r2SCAN+U run on BiFeSbO₆ (P312) finished: root-mean-square displacement of Bi along one axis at 0 K = 0.030 Å, root-mean-square displacement of Fe along one axis at 0 K = 0.039 Å, root-mean-square displacement of Sb along one axis at 0 K = 0.030 Å, root-mean-square displacement of O along one axis at 0 K = 0.057 Å
r2SCAN+U run on Sr₂VO₄ (P2₁/c) finished: root-mean-square displacement of Sr along one axis at 0 K = 0.041 Å, root-mean-square displacement of V along one axis at 0 K = 0.039 Å, root-mean-square displacement of O along one axis at 0 K = 0.064 Å